Relaxed structures from a DFT study of Zn substituting for Al at the Σ3 (112)[1-10] symmetric tilt grain boundary in CsCl-type IrAl

They can include metastable forms and reference structures, such as a clean host or a free molecule. Learned potentials proposed many of the starting structures, and made any amorphous part.

A periodic cell (Al79Ir80Zn), relaxed in r2SCAN with the first 24 atoms held:
160
Lattice="8.4672 5.1851 0 -8.4672 5.1851 0 0 0 24.7844" pbc="T T T"
Ir -2.117 1.778 0
Ir 2.117 1.778 0
Al -6.35 4.373 0
Al -2.117 4.373 0
Al 2.117 4.373 0
Al 6.35 4.373 0
Ir -2.117 6.963 0
Ir 2.117 6.963 0
Al 0 0.901 1.334
Al -4.234 6.087 1.334
Al 0 6.087 1.334
Al 4.234 6.087 1.334
Ir -4.233 3.48 1.367
Ir 0 3.48 1.367
Ir 4.233 3.48 1.367
Ir 0 8.665 1.367
Al 0 0.901 23.45
Ir -4.233 3.48 23.418
Ir 0 3.48 23.418
Ir 4.233 3.48 23.418
Al -4.234 6.087 23.45
Al 0 6.087 23.45
Al 4.234 6.087 23.45
Ir 0 8.665 23.418
Al -2.116 2.602 2.494
Al 2.117 2.602 2.496
Ir -6.351 5.202 2.524
Ir -2.117 5.202 2.524
Ir 2.116 5.202 2.524
Ir 6.35 5.201 2.524
Al -2.117 7.787 2.496
Al 2.117 7.787 2.494
Al -4.234 4.333 3.746
Al 0 4.332 3.747
Al 4.233 4.332 3.748
Al -0.001 9.517 3.747
Ir 0 1.736 3.777
Ir -4.234 6.922 3.779
Ir 0 6.921 3.777
Ir 4.233 6.922 3.776
Ir -2.117 3.462 4.976
Ir 2.117 3.461 4.979
Al -6.35 6.052 4.97
Al -2.116 6.051 4.97
Al 2.118 6.05 4.967
Al 6.35 6.05 4.967
Ir -2.117 8.646 4.979
Ir 2.117 8.647 4.976
Al -4.233 2.593 6.197
Al 0 2.592 6.198
Al 4.234 2.595 6.206
Ir -4.233 5.187 6.196
Ir 0.003 5.184 6.197
Ir 4.234 5.189 6.195
Ir 8.466 5.184 6.196
Al 0.001 7.777 6.198
Ir -2.118 1.726 7.41
Ir 2.113 1.722 7.416
Al -6.351 4.321 7.426
Al -2.114 4.321 7.427
Al 2.121 4.32 7.431
Al 6.348 4.32 7.432
Ir -2.11 6.907 7.416
Ir 2.12 6.912 7.41
Ir 0.002 3.447 8.616
Ir 4.235 3.442 8.605
Ir -4.232 3.453 8.608
Al -4.232 6.041 8.647
Ir 0.001 8.632 8.615
Al -0.006 0.853 8.652
Al 0.01 6.037 8.652
Al 4.236 6.03 8.664
Al -2.114 2.588 9.897
Al 2.132 2.599 9.911
Ir -6.354 5.172 9.864
Ir -2.109 5.172 9.864
Ir 2.113 5.182 9.862
Ir 6.359 5.182 9.862
Al -2.129 7.784 9.91
Al 2.117 7.773 9.897
Ir 0.004 1.713 11.029
Ir -4.232 6.867 11.031
Ir -0.002 6.898 11.029
Ir 4.235 6.933 11.023
Al -4.233 4.293 11.054
Al 0.002 4.293 11.059
Zn 4.234 4.283 11.124
Al 0 9.478 11.059
Ir -2.122 3.406 12.396
Ir 2.051 3.384 12.419
Al -6.347 5.991 12.391
Al -2.117 5.991 12.391
Al 2.121 5.988 12.38
Al 6.349 5.987 12.38
Ir -2.059 8.569 12.418
Ir 2.113 8.591 12.396
Al -4.233 4.278 13.723
Al -0.006 4.286 13.727
Al 4.235 4.271 13.694
Ir 4.236 6.882 13.748
Al 0.007 9.471 13.726
Ir -0.001 1.703 13.76
Ir -4.231 6.885 13.759
Ir 0.005 6.888 13.759
Al -2.118 2.579 14.884
Al 2.119 2.58 14.889
Ir -6.349 5.164 14.919
Ir -2.115 5.164 14.919
Ir 2.122 5.167 14.912
Ir 6.349 5.167 14.912
Al -2.116 7.765 14.888
Al 2.121 7.764 14.884
Al 0 0.849 16.136
Al -4.232 6.036 16.137
Al 0.005 6.034 16.136
Al 4.236 6.035 16.132
Ir -4.232 3.445 16.168
Ir 0.001 3.445 16.17
Ir 4.235 3.449 16.164
Ir 0.002 8.63 16.17
Ir -2.116 1.721 17.369
Ir 2.119 1.721 17.369
Al -6.349 4.317 17.358
Al -2.116 4.317 17.358
Al 2.119 4.318 17.355
Al 6.351 4.318 17.355
Ir -2.115 6.906 17.369
Ir 2.119 6.906 17.369
Al 0.001 2.59 18.588
Ir -4.233 5.183 18.588
Ir 0.001 5.183 18.587
Ir 4.235 5.183 18.587
Al -4.233 7.776 18.585
Al 0.001 7.775 18.587
Al 4.235 7.775 18.587
Ir 0.001 10.368 18.588
Ir -2.116 3.459 19.806
Ir 2.117 3.459 19.805
Al -6.35 6.048 19.817
Al -2.116 6.048 19.817
Al 2.118 6.048 19.817
Al 6.351 6.048 19.817
Ir -2.116 8.644 19.805
Ir 2.117 8.644 19.806
Ir 0 1.734 21.006
Al -4.234 4.33 21.038
Al 0 4.33 21.038
Al 4.233 4.33 21.038
Ir -4.233 6.919 21.006
Ir 0 6.919 21.006
Ir 4.234 6.919 21.006
Al 0 9.515 21.038
Al -2.116 2.6 22.29
Al 2.117 2.6 22.29
Ir -6.35 5.2 22.26
Ir -2.116 5.201 22.26
Ir 2.117 5.201 22.26
Ir 6.351 5.2 22.26
Al -2.117 7.786 22.29
Al 2.117 7.785 22.29

A periodic cell (Al79Ir80Zn), relaxed in r2SCAN with the first 24 atoms held:
160
Lattice="8.4672 5.1851 0 -8.4672 5.1851 0 0 0 24.7844" pbc="T T T"
Ir -2.117 1.778 0
Ir 2.117 1.778 0
Al -6.35 4.373 0
Al -2.117 4.373 0
Al 2.117 4.373 0
Al 6.35 4.373 0
Ir -2.117 6.963 0
Ir 2.117 6.963 0
Al 0 0.901 1.334
Al -4.234 6.087 1.334
Al 0 6.087 1.334
Al 4.234 6.087 1.334
Ir -4.233 3.48 1.367
Ir 0 3.48 1.367
Ir 4.233 3.48 1.367
Ir 0 8.665 1.367
Al 0 0.901 23.45
Ir -4.233 3.48 23.418
Ir 0 3.48 23.418
Ir 4.233 3.48 23.418
Al -4.234 6.087 23.45
Al 0 6.087 23.45
Al 4.234 6.087 23.45
Ir 0 8.665 23.418
Al -2.117 2.601 2.495
Al 2.117 2.6 2.495
Ir -6.351 5.2 2.523
Ir -2.117 5.2 2.525
Ir 2.116 5.2 2.523
Ir 6.35 5.201 2.521
Al -2.117 7.785 2.496
Al 2.117 7.785 2.495
Al -4.234 4.33 3.748
Al 0 4.33 3.748
Al 4.234 4.33 3.746
Al -0.001 9.515 3.746
Ir 0 1.734 3.775
Ir -4.234 6.918 3.777
Ir 0 6.918 3.777
Ir 4.233 6.92 3.775
Ir -2.117 3.459 4.977
Ir 2.118 3.457 4.976
Al -6.351 6.046 4.967
Al -2.117 6.049 4.974
Al 2.118 6.046 4.967
Al 6.35 6.048 4.967
Ir -2.117 8.647 4.974
Ir 2.115 8.642 4.976
Al 0.002 2.589 6.197
Ir -4.238 5.178 6.196
Ir 0.005 5.178 6.196
Ir 4.237 5.183 6.191
Ir 8.464 5.183 6.191
Al -4.232 7.773 6.198
Al -0.001 7.773 6.198
Al 4.233 7.774 6.197
Ir -2.116 1.723 7.41
Ir 2.116 1.715 7.412
Al -6.354 4.314 7.428
Al -2.116 4.318 7.429
Al 2.122 4.314 7.428
Al 6.351 4.308 7.44
Ir -2.116 6.898 7.395
Ir 2.12 6.9 7.411
Al 0.001 0.849 8.647
Ir -4.237 3.445 8.614
Ir 0.006 3.445 8.614
Ir 4.217 3.45 8.605
Al 4.236 6.035 8.647
Ir 0.019 8.635 8.605
Al -4.222 6.042 8.654
Al -0.008 6.042 8.654
Al -2.116 2.585 9.898
Al 2.119 2.581 9.896
Ir -2.115 5.147 9.873
Ir -6.352 5.166 9.868
Ir 2.122 5.166 9.868
Ir 6.352 5.199 9.867
Zn -2.116 7.778 9.91
Al 2.116 7.766 9.896
Ir 0.006 1.706 11.03
Al 4.246 4.27 11.049
Ir -4.258 6.874 11.042
Ir 0.026 6.873 11.041
Ir 4.229 6.892 11.03
Al -0.013 9.455 11.049
Al -4.235 4.281 11.056
Al 0.002 4.281 11.056
Ir -2.123 3.404 12.397
Ir 2.109 3.408 12.396
Al -6.344 5.997 12.387
Al -2.116 6.004 12.381
Al 2.112 5.997 12.387
Al 6.351 5.997 12.389
Ir -2.122 8.6 12.43
Ir 2.114 8.593 12.396
Al -4.232 4.29 13.724
Al -0.001 4.29 13.724
Al 4.233 4.29 13.723
Al 0.002 9.475 13.723
Ir 0.003 1.709 13.759
Ir -4.229 6.896 13.767
Ir -0.001 6.897 13.767
Ir 4.234 6.894 13.759
Al -2.115 2.588 14.886
Al 2.119 2.587 14.886
Ir -6.349 5.172 14.916
Ir -2.115 5.172 14.918
Ir 2.119 5.173 14.916
Ir 6.352 5.176 14.919
Al -2.115 7.774 14.892
Al 2.117 7.772 14.886
Al 0.002 0.857 16.138
Al -4.232 6.041 16.139
Al 0.002 6.041 16.139
Al 4.235 6.042 16.138
Ir -4.233 3.452 16.17
Ir 0.002 3.452 16.17
Ir 4.234 3.454 16.172
Ir 0.002 8.639 16.172
Ir -2.115 1.726 17.37
Ir 2.118 1.726 17.371
Al -6.349 4.323 17.358
Al -2.116 4.323 17.358
Al 2.118 4.323 17.358
Al 6.351 4.323 17.359
Ir -2.115 6.912 17.372
Ir 2.118 6.911 17.371
Ir 0.001 0.002 18.589
Al -4.233 2.595 18.588
Al 0.001 2.595 18.588
Al 4.234 2.595 18.589
Ir -4.233 5.187 18.589
Ir 0.001 5.187 18.589
Ir 4.234 5.188 18.589
Al 0.001 7.78 18.589
Ir -2.117 3.463 19.806
Ir 2.117 3.463 19.807
Al -6.35 6.052 19.818
Al -2.116 6.051 19.819
Al 2.117 6.052 19.818
Al 6.351 6.052 19.818
Ir -2.117 8.648 19.808
Ir 2.117 8.648 19.807
Ir 0 1.736 21.007
Al -4.234 4.332 21.039
Al 0 4.332 21.039
Al 4.233 4.332 21.039
Ir -4.233 6.921 21.007
Ir 0 6.921 21.007
Ir 4.234 6.921 21.007
Al 0 9.517 21.039
Al -2.116 2.602 22.291
Al 2.117 2.602 22.291
Ir -6.35 5.202 22.261
Ir -2.116 5.202 22.261
Ir 2.117 5.202 22.261
Ir 6.351 5.202 22.261
Al -2.117 7.787 22.291
Al 2.117 7.787 22.291

A periodic cell (Al79Ir80Zn), relaxed in r2SCAN with the first 24 atoms held:
160
Lattice="8.4672 5.1851 0 -8.4672 5.1851 0 0 0 24.7844" pbc="T T T"
Ir -2.117 1.778 0
Ir 2.117 1.778 0
Al -6.35 4.373 0
Al -2.117 4.373 0
Al 2.117 4.373 0
Al 6.35 4.373 0
Ir -2.117 6.963 0
Ir 2.117 6.963 0
Al 0 0.901 1.334
Al -4.234 6.087 1.334
Al 0 6.087 1.334
Al 4.234 6.087 1.334
Ir -4.233 3.48 1.367
Ir 0 3.48 1.367
Ir 4.233 3.48 1.367
Ir 0 8.665 1.367
Al 0 0.901 23.45
Ir -4.233 3.48 23.418
Ir 0 3.48 23.418
Ir 4.233 3.48 23.418
Al -4.234 6.087 23.45
Al 0 6.087 23.45
Al 4.234 6.087 23.45
Ir 0 8.665 23.418
Al -2.116 2.601 2.494
Al 2.117 2.601 2.494
Ir -6.351 5.201 2.524
Ir -2.117 5.201 2.524
Ir 2.117 5.201 2.524
Ir 6.35 5.201 2.523
Al -2.117 7.786 2.494
Al 2.117 7.786 2.494
Al -4.233 4.331 3.746
Al 0 4.331 3.746
Al 4.234 4.331 3.746
Al 0 9.516 3.746
Ir 0 1.735 3.777
Ir -4.233 6.92 3.777
Ir 0 6.92 3.777
Ir 4.234 6.92 3.777
Ir -2.116 3.46 4.978
Ir 2.118 3.46 4.977
Al -6.349 6.049 4.967
Al -2.116 6.05 4.968
Al 2.118 6.049 4.967
Al 6.351 6.05 4.967
Ir -2.116 8.646 4.976
Ir 2.117 8.645 4.977
Al -4.232 2.591 6.197
Al 0.002 2.591 6.197
Ir -8.466 5.184 6.194
Ir -4.232 5.183 6.196
Ir 0.002 5.183 6.196
Ir 4.235 5.184 6.194
Al -4.231 7.776 6.197
Al 0.001 7.776 6.197
Ir -2.114 1.723 7.414
Ir 2.12 1.721 7.413
Al -6.35 4.317 7.428
Al -2.115 4.319 7.429
Al 2.12 4.317 7.428
Al 6.353 4.318 7.427
Ir -2.114 6.911 7.411
Ir 2.118 6.906 7.413
Al 0.004 0.85 8.648
Ir -4.235 3.444 8.615
Ir 0.007 3.444 8.615
Ir 4.239 3.448 8.612
Al -4.231 6.037 8.649
Al 0.004 6.037 8.649
Al 4.236 6.035 8.648
Ir 0 8.633 8.612
Ir -2.113 5.166 9.842
Al -2.114 2.583 9.899
Al 2.121 2.582 9.901
Ir -6.348 5.163 9.867
Ir 2.122 5.163 9.867
Ir 6.354 5.168 9.863
Al -2.114 7.758 9.916
Al 2.118 7.767 9.9
Ir 0.006 1.702 11.026
Ir -4.253 6.894 11.024
Ir 0.025 6.894 11.024
Ir 4.232 6.887 11.026
Al -4.216 4.29 11.062
Al -0.014 4.29 11.062
Al 4.235 4.282 11.06
Al 0.001 9.466 11.06
Ir -2.122 3.346 12.392
Ir 2.099 3.406 12.393
Al -6.348 5.992 12.393
Zn -2.113 5.973 12.393
Al 2.119 5.992 12.393
Al 6.353 5.981 12.393
Ir -2.121 8.609 12.392
Ir 2.125 8.592 12.392
Al -4.216 4.29 13.725
Al -0.014 4.29 13.725
Al 4.236 4.282 13.727
Al 0.002 9.466 13.727
Ir 0.007 1.703 13.76
Ir -4.252 6.895 13.762
Ir 0.025 6.895 13.762
Ir 4.233 6.888 13.76
Al -2.114 2.584 14.886
Al 2.122 2.583 14.885
Ir -6.349 5.164 14.918
Ir -2.114 5.167 14.944
Ir 2.122 5.164 14.918
Ir 6.353 5.169 14.923
Al -2.114 7.759 14.87
Al 2.118 7.768 14.885
Al 0.004 0.851 16.138
Al -4.231 6.038 16.137
Al 0.004 6.038 16.137
Al 4.236 6.036 16.138
Ir -4.235 3.445 16.171
Ir 0.007 3.445 16.171
Ir 4.239 3.449 16.174
Ir 0 8.634 16.174
Ir -2.114 1.724 17.372
Ir 2.12 1.721 17.372
Al -6.35 4.318 17.358
Al -2.114 4.32 17.357
Al 2.121 4.318 17.358
Al 6.353 4.319 17.359
Ir -2.114 6.911 17.375
Ir 2.118 6.907 17.372
Al -4.232 2.592 18.588
Al 0.002 2.592 18.588
Ir -8.465 5.185 18.591
Ir -4.232 5.184 18.589
Ir 0.002 5.184 18.589
Ir 4.235 5.185 18.591
Al -4.231 7.777 18.589
Al 0.001 7.777 18.589
Ir -2.116 3.461 19.807
Ir 2.118 3.46 19.808
Al -6.349 6.049 19.818
Al -2.115 6.05 19.817
Al 2.118 6.049 19.818
Al 6.352 6.05 19.818
Ir -2.116 8.647 19.809
Ir 2.117 8.645 19.808
Ir 0.001 1.735 21.008
Al -4.233 4.331 21.038
Al 0 4.331 21.039
Al 4.234 4.331 21.039
Ir -4.233 6.92 21.008
Ir 0.001 6.92 21.008
Ir 4.234 6.92 21.008
Al 0 9.516 21.039
Al -2.116 2.601 22.29
Al 2.117 2.601 22.29
Ir -6.35 5.201 22.261
Ir -2.116 5.201 22.261
Ir 2.117 5.201 22.261
Ir 6.351 5.201 22.262
Al -2.116 7.786 22.291
Al 2.117 7.786 22.291

A slab (Al79Ir80Zn), relaxed in r2SCAN with the first 24 atoms held:
160
Lattice="8.4672 5.1851 0 -8.4672 5.1851 0 0 0 36.31" pbc="T T F"
Al -0.002 0.932 17.431
Ir -4.236 3.514 17.407
Ir -0.002 3.514 17.407
Ir 4.231 3.514 17.407
Al -4.236 6.117 17.431
Al -0.002 6.117 17.431
Al 4.231 6.117 17.431
Ir -0.002 8.699 17.407
Ir -2.119 1.817 18.763
Ir 2.114 1.817 18.763
Al -6.353 4.407 18.77
Al -2.119 4.407 18.77
Al 2.114 4.407 18.77
Al 6.348 4.407 18.77
Ir -2.119 7.002 18.763
Ir 2.114 7.002 18.763
Al -0.002 0.924 20.101
Ir -4.236 3.503 20.126
Ir -0.002 3.503 20.126
Ir 4.231 3.503 20.126
Al -4.236 6.109 20.101
Al -0.002 6.109 20.101
Al 4.231 6.109 20.101
Ir -0.002 8.688 20.126
Al -6.35 5.966 6.501
Al -2.116 5.966 6.501
Al 2.117 5.966 6.501
Al 6.351 5.966 6.501
Ir -2.118 3.37 6.654
Ir 2.116 3.37 6.653
Ir -2.118 8.555 6.654
Ir 2.116 8.555 6.653
Al -4.236 4.299 7.507
Al -0.002 4.299 7.507
Al 4.231 4.299 7.507
Al -0.002 9.484 7.507
Ir 0 1.658 7.677
Ir -4.233 6.843 7.677
Ir 0 6.843 7.677
Ir 4.234 6.843 7.677
Al -2.119 2.575 8.924
Al 2.114 2.575 8.924
Al -2.119 7.76 8.924
Al 2.114 7.76 8.924
Ir -6.354 5.172 8.964
Ir -2.12 5.172 8.964
Ir 2.113 5.172 8.964
Ir 6.347 5.172 8.964
Al -0.003 0.877 10.072
Al -4.237 6.062 10.072
Al -0.003 6.062 10.072
Al 4.23 6.062 10.072
Ir -4.238 3.475 10.156
Ir -0.004 3.475 10.156
Ir 4.23 3.475 10.156
Ir -0.004 8.66 10.156
Al -6.353 4.333 11.35
Al -2.12 4.333 11.35
Al 2.114 4.333 11.35
Al 6.347 4.333 11.35
Ir -2.121 1.738 11.373
Ir 2.113 1.738 11.373
Ir -2.121 6.923 11.373
Ir 2.113 6.923 11.373
Ir -0.004 0.031 12.588
Al -4.237 2.62 12.554
Al -0.003 2.62 12.554
Al 4.23 2.62 12.554
Ir -4.238 5.216 12.588
Ir -0.004 5.216 12.587
Ir 4.229 5.216 12.587
Al -0.003 7.805 12.554
Ir -2.12 3.487 13.798
Ir 2.113 3.487 13.798
Al -6.354 6.077 13.803
Al -2.12 6.077 13.803
Al 2.113 6.077 13.803
Al 6.347 6.077 13.803
Ir -2.12 8.672 13.798
Ir 2.113 8.672 13.798
Ir -0.003 1.771 14.999
Al -4.237 4.363 15.018
Al -0.003 4.363 15.018
Al 4.23 4.363 15.018
Ir -4.237 6.956 14.999
Ir -0.003 6.956 14.999
Ir 4.23 6.956 14.999
Al -0.003 9.548 15.018
Ir -6.353 5.231 16.248
Ir -2.12 5.231 16.248
Ir 2.114 5.231 16.248
Ir 6.347 5.231 16.248
Al -2.119 2.633 16.272
Al 2.114 2.633 16.272
Al -2.119 7.818 16.272
Al 2.114 7.818 16.272
Al -2.119 2.627 21.268
Al 2.115 2.627 21.27
Ir -6.353 5.228 21.278
Ir -2.119 5.228 21.278
Ir 2.114 5.228 21.277
Ir 6.348 5.228 21.277
Al -2.12 7.812 21.269
Al 2.114 7.812 21.268
Ir -0.003 1.756 22.533
Al -4.237 4.353 22.511
Al -0.002 4.351 22.512
Al 4.23 4.351 22.512
Ir -4.237 6.942 22.536
Ir -0.004 6.94 22.533
Ir 4.23 6.941 22.531
Al -0.004 9.536 22.512
Ir -2.121 3.489 23.721
Ir 2.113 3.488 23.723
Al -6.354 6.072 23.748
Al -2.12 6.072 23.748
Al 2.114 6.071 23.745
Al 6.347 6.071 23.745
Ir -2.122 8.673 23.723
Ir 2.112 8.674 23.721
Ir -0.006 0.004 24.942
Ir -4.237 5.192 24.941
Ir -0.003 5.189 24.942
Ir 4.23 5.192 24.938
Al -4.237 2.604 24.963
Al -0.004 2.602 24.965
Al 4.23 2.606 24.981
Al -0.003 7.787 24.965
Ir -2.122 1.744 26.15
Ir 2.115 6.929 26.15
Ir 2.107 1.741 26.157
Al -6.355 4.33 26.235
Al -2.119 4.33 26.235
Al 2.116 4.33 26.239
Al 6.344 4.33 26.239
Ir -2.114 6.926 26.158
Ir -4.237 3.443 27.341
Ir -0.004 3.438 27.345
Ir -0.004 8.624 27.345
Al -0.012 0.84 27.394
Ir 4.23 3.443 27.352
Al -4.236 6.03 27.381
Al 0.007 6.024 27.394
Al 4.231 6.024 27.386
Ir -6.354 5.111 28.629
Ir -2.113 5.111 28.628
Ir 2.111 5.129 28.623
Ir 6.357 5.129 28.622
Al -2.11 2.572 28.796
Al 2.139 2.582 28.79
Al -2.144 7.768 28.791
Al 2.105 7.758 28.795
Ir 4.231 6.84 29.648
Ir 0.019 1.661 29.658
Ir -4.234 6.753 29.659
Ir -0.021 6.846 29.658
Al -4.233 4.217 29.815
Al 0.009 4.251 29.805
Al -0.008 9.436 29.805
Zn 4.235 4.234 29.912

A slab (Al79Ir80Zn), relaxed in r2SCAN with the first 24 atoms held:
160
Lattice="8.4672 5.1851 0 -8.4672 5.1851 0 0 0 36.31" pbc="T T F"
Al -0.002 0.932 17.431
Ir -4.236 3.514 17.407
Ir -0.002 3.514 17.407
Ir 4.231 3.514 17.407
Al -4.236 6.117 17.431
Al -0.002 6.117 17.431
Al 4.231 6.117 17.431
Ir -0.002 8.699 17.407
Ir -2.119 1.817 18.763
Ir 2.114 1.817 18.763
Al -6.353 4.407 18.77
Al -2.119 4.407 18.77
Al 2.114 4.407 18.77
Al 6.348 4.407 18.77
Ir -2.119 7.002 18.763
Ir 2.114 7.002 18.763
Al -0.002 0.924 20.101
Ir -4.236 3.503 20.126
Ir -0.002 3.503 20.126
Ir 4.231 3.503 20.126
Al -4.236 6.109 20.101
Al -0.002 6.109 20.101
Al 4.231 6.109 20.101
Ir -0.002 8.688 20.126
Al -6.352 5.963 6.524
Al -2.118 5.963 6.523
Al 2.118 5.959 6.49
Al 6.35 5.959 6.489
Ir -2.074 3.331 6.649
Ir 2.102 3.381 6.65
Ir 2.068 8.516 6.649
Ir -2.107 8.565 6.65
Zn -4.238 4.323 7.396
Al -0.003 4.308 7.533
Al 4.229 4.309 7.502
Al -0.005 9.493 7.531
Ir 0 1.663 7.673
Ir -0.002 6.849 7.673
Ir -4.236 6.882 7.69
Ir 4.234 6.861 7.672
Al -2.13 2.585 8.927
Al 2.111 2.577 8.923
Al -2.119 7.762 8.924
Al 2.124 7.77 8.927
Ir -6.353 5.174 8.969
Ir -2.124 5.174 8.969
Ir 2.111 5.177 8.963
Ir 6.347 5.176 8.963
Al 0.003 0.874 10.068
Al -4.238 6.056 10.065
Al -0.012 6.06 10.068
Al 4.229 6.067 10.066
Ir -4.238 3.471 10.172
Ir -0.002 3.472 10.158
Ir 4.229 3.478 10.153
Ir -0.007 8.657 10.158
Al -6.354 4.333 11.35
Al 2.112 4.334 11.348
Al 6.347 4.334 11.348
Ir -2.116 1.736 11.373
Ir 2.114 1.742 11.377
Al -2.121 4.333 11.35
Ir -2.124 6.927 11.377
Ir 2.106 6.921 11.373
Al -4.237 2.621 12.547
Ir -0.003 0.03 12.588
Al -0.003 2.619 12.556
Al 4.23 2.621 12.553
Ir -4.239 5.22 12.59
Ir -0.007 5.215 12.588
Ir 4.229 5.216 12.583
Al -0.005 7.804 12.556
Ir -2.121 3.487 13.798
Ir 2.113 3.489 13.8
Al -6.354 6.078 13.803
Al -2.121 6.078 13.803
Al 2.113 6.078 13.801
Al 6.347 6.078 13.801
Ir -2.121 8.675 13.8
Ir 2.113 8.672 13.798
Ir -0.004 1.771 15
Al -4.237 4.363 15.017
Al -0.004 4.363 15.018
Al 4.23 4.364 15.017
Ir -4.237 6.957 15.001
Ir -0.004 6.956 15
Ir 4.23 6.955 14.997
Al -0.003 9.548 15.018
Ir -6.353 5.231 16.249
Ir -2.12 5.231 16.249
Ir 2.114 5.231 16.248
Ir 6.347 5.231 16.249
Al -2.12 2.633 16.271
Al 2.114 2.633 16.272
Al -2.12 7.819 16.272
Al 2.114 7.818 16.271
Al -2.119 2.627 21.269
Al 2.114 2.627 21.269
Ir -6.353 5.228 21.278
Ir -2.12 5.228 21.278
Ir 2.114 5.228 21.279
Ir 6.348 5.228 21.278
Al -2.119 7.812 21.269
Al 2.114 7.812 21.269
Ir -0.004 1.754 22.534
Al -4.237 4.35 22.512
Al -0.004 4.35 22.512
Al 4.23 4.35 22.512
Ir -4.237 6.939 22.534
Ir -0.003 6.939 22.534
Ir 4.23 6.939 22.534
Al -0.004 9.535 22.512
Ir -2.121 3.487 23.723
Ir 2.112 3.487 23.723
Al -6.354 6.07 23.748
Al -2.12 6.07 23.748
Al 2.113 6.07 23.748
Al 6.347 6.07 23.748
Ir -2.121 8.672 23.723
Ir 2.112 8.672 23.723
Ir -4.238 5.187 24.944
Ir -0.004 5.186 24.944
Ir 4.229 5.187 24.944
Ir 8.463 5.187 24.944
Al -4.237 2.6 24.966
Al -0.004 2.6 24.966
Al 4.23 2.6 24.966
Al -0.003 7.785 24.966
Ir -2.121 1.741 26.157
Ir 2.112 1.741 26.157
Al -6.354 4.329 26.24
Al -2.12 4.329 26.24
Al 2.113 4.329 26.24
Al 6.347 4.329 26.24
Ir -2.121 6.926 26.157
Ir 2.113 6.926 26.157
Al -0.003 0.839 27.388
Ir -4.237 3.436 27.351
Ir -0.004 3.436 27.351
Ir 4.23 3.436 27.351
Al -4.236 6.024 27.388
Al -0.003 6.024 27.388
Al 4.231 6.024 27.388
Ir -0.004 8.621 27.351
Ir -6.35 5.107 28.639
Ir -2.117 5.107 28.639
Ir 2.117 5.107 28.639
Ir 6.351 5.107 28.639
Al -2.119 2.564 28.804
Al 2.114 2.564 28.804
Al -2.119 7.749 28.804
Al 2.114 7.749 28.804
Ir -0.001 1.634 29.659
Ir -4.234 6.819 29.659
Ir -0.001 6.819 29.659
Ir 4.233 6.819 29.659
Al -4.233 4.23 29.812
Al 0.001 4.229 29.812
Al 4.234 4.23 29.812
Al 0.001 9.415 29.812
